bare W(110), I atom (bonded to 3 W of the surface) of reacted HI (split into I (on W) and H (on W)), coverage 0.88 per nm² by r2SCAN+rVV10 (remark: other products may be lower) => length of the shortest bond from iodine to surface tungsten 2.83 Å, longest adsorbate–surface I–W bond 2.85 Å, vertical distance above the highest heavy atom of the adsorbate-free surface 2.3 Å